r²SCAN+U+rVV10 gives rhombohedral K3Mn2I8 (space group R-3m, no. 166) a plasma frequency of 1.16 eV, a rms Fermi velocity of 1.88 ×10⁵ m/s, a resistivity times mean free path of 77.7 ×10⁻¹⁶ Ω m², a lowest plasma frequency of 0.18 eV, a highest plasma frequency of 1.42 eV and a resistivity times mean free path along best axis of 52.5 ×10⁻¹⁶ Ω m².

HSE06 predicts that scheelite-type NaLaMo2O8 (space group I-4, no. 82) has a theoretical band gap of 4.99 eV.

r2SCAN predicts that Ta3CoRu2 (space group Cmmm) has a resistivity times mean free path along worst axis of 23.6 ×10⁻¹⁶ Ω m².

r2SCAN gives cubic Ba2GdAmO6 (space group Fm-3m, no. 225) a nearest neighbours (Am–O) of 2.12 Å, a nearest neighbours (Gd–O) of 2.25 Å and a nearest neighbours (Ba–O) of 3.09 Å.

r2SCAN predicts that AcH(CN2) (space group Cmcm) has an energy above hull of 10 meV/atom, a cohesive energy of 5.49 eV/atom, a density of 6.12 g/cm³ and a formation energy with spin-orbit coupling of -0.877 eV/atom.

r2SCAN gives orthorhombic Zr5AsP4 (space group Immm, no. 71) a wavelength (dip in reflectance) of 580 nm and a reflectance (dip in reflectance) of 35 %.

r2SCAN gives monoclinic Sr2InSn (space group P2_1/m, no. 11) a mean Bader charge (Sr) of 1.35 e, a mean Bader charge (In) of -1.14 e and a mean Bader charge (Sn) of -1.55 e.

r2SCAN predicts that cubic TaNbCrMn (space group F-43m, no. 216) has a site moments (Ta) of -0.22 μB, a site moments (Nb) of -0.27 μB, a site moments (Cr) of 0.70 μB and a site moments (Mn) of 0.67 μB.

r²SCAN+U predicts that hexagonal CrSnO2 (space group P6_3/mmc, no. 194) has a shear modulus of 66.0 GPa, a Young's modulus of 173 GPa, a Poisson ratio of 0.31, a density of 6.33 g/cm³, a hydrostatic bulk modulus of 149 GPa and a universal anisotropy index of 1.6.

r2SCAN gives orthorhombic Ni4Cu9Al11 (space group Cmmm, no. 65) a width of hyperbolic range of 0.00 eV and a mean interband ε2 from 800 to 2500 nm of 40.

r2SCAN gives trigonal NaPt2Se3 (space group P-3m1, no. 164) an electrons per atom (filled shells, Pt 5d) of 8.7, a band centre from the valence band top (filled shells, Pt 5d) of -2.66 eV, an electrons per atom (filled shells, Se 4p) of 4.4 and a band centre from the valence band top (filled shells, Se 4p) of -3.05 eV.

r2SCAN predicts that filled skutterudite LaCo4P12 has a states at the Fermi level per eV per atom of its element (La 5d) of 0.55, a states at the Fermi level per eV per atom of its element (La 4f) of 0.18, a states at the Fermi level per eV per atom of its element (Co 3d) of 0.89 and a states at the Fermi level per eV per atom of its element (P 3p) of 0.23.

r²SCAN+rVV10 predicts that rhombohedral Sc7CBr12 (space group R3, no. 146) has a mean electron effective mass of 10.00 m_e.

r2SCAN predicts that rhombohedral La3Pt4 (space group R-3, no. 148) has a field gradient Vzz (La) of -5.35 ×10²¹ V/m², a field gradient's asymmetry (La) of 0.71, a quadrupole coupling size (La) of 26.7 MHz and a highest NQR line (La) of 5.40 MHz.

r2SCAN gives rhombohedral Sc8CAs3Te4 (space group R-3m, no. 166) an interband ε2 (3 eV) of 11 and an interband ε2 (5 eV) of 9.3.

r²SCAN+rVV10 predicts that monoclinic Sc5SnTe5 (space group C2/m, no. 12) has a resistivity times mean free path along worst axis of 44.7 ×10⁻¹⁶ Ω m².